Computed values

initially bare Rh(100), after adsorbing 13.9 Br per nm², removal of one surface atom as Rh(g), 1.15 nm² cell
functional: RPBE//r2SCAN+rVV10
remark: not checked against measurements; a rebuilt layer, which a real surface needn't reach; an upper bound; its electronic state is in doubt; r2SCAN+rVV10's magnetism here may be an artefact
removal energy of the most easily removed site found, with surface species providing any ligands: 5.34 eV

4H-SiC(11-20) with 3.7 H per nm² adsorbed onto the initially bare surface, removal of one surface atom as SiH(g), 1.07 nm² cell
functional: rev-vdW-DF2//r2SCAN+rVV10
remark: not checked against measurements; an upper bound
removal energy of the most easily removed site found, with surface species providing any ligands: 8.91 eV

N adsorbed on clean Si(100)-p(2×2) with tilted dimers, 1.7 atoms/nm², removal of one surface atom as Si(g), 1.18 nm² cell
functional: HSE06//r2SCAN+rVV10
remark: not checked against measurements; a rebuilt layer, which a real surface needn't reach; an upper bound
removal energy of the most easily removed site found, with surface species providing any ligands: 5.13 eV

I adsorbed on clean Ge(100)-p(2×2) with tilted dimers, 3.1 atoms/nm², removal of one surface atom as GeI2(g), 1.28 nm² cell
functional: rev-vdW-DF2//r2SCAN+rVV10
remark: not checked against measurements; an upper bound
removal energy of the most easily removed site found, with surface species providing any ligands: 3.03 eV

initially clean β-Si$_{3}$N$_{4}$(10-10) with 4.5 H/nm² adsorbed, removal of one surface atom as NH3(g), 1.32 nm² cell
functional: HSE06//r2SCAN+rVV10
remark: not checked against measurements; a rebuilt layer, which a real surface needn't reach; an upper bound
removal energy of the most easily removed site found, with surface species providing any ligands: 5.18 eV

initially unpassivated silver (100) surface with oxygen adsorbed to an areal density of 3.0 atoms/nm², removal of one surface atom as Ag(g), 1.33 nm² cell
functional: rev-vdW-DF2//r2SCAN+rVV10
remark: not checked against measurements; an upper bound
removal energy of the most easily removed site found, with surface species providing any ligands: 3.24 eV

α-quartz SiO2(10-10) with 7.6 vicinal silanols per nm², after adsorbing 6.1 HCl per nm², removal of one surface atom as SiCl4(g), 1.31 nm² cell
functional: HSE06//r2SCAN+rVV10
remark: not checked against measurements; an upper bound
removal energy of the most easily removed site found, with surface species providing any ligands: 3.98 eV

bare SrO-terminated tetragonal SrTiO$_{3}$(001) after adsorption of 5.0 HF per nm², removal of one surface atom as SrF2(g), 1.21 nm² cell
functional: RPBE//r2SCAN+rVV10
remark: not checked against measurements; a rebuilt layer, which a real surface needn't reach; an upper bound
removal energy of the most easily removed site found, with surface species providing any ligands: 3.15 eV